optPBE-vdW run on ScTe8Y3 (C2) finished: N(E) within ~0.4 eV of EF = 0.392 states/eV per atom
DFT-HSE06 run on BrClFrI (R3m), neutral interstitial F, periodic cell with 32 atoms finished: computed widest gap in the density of states around EF = 1.980 eV, computed gap between the highest occupied and lowest unoccupied levels = 1.980 eV, net spin magnetisation per cell = 1 μ_B, largest single-site spin moment (m_max) = 0.311 μ_B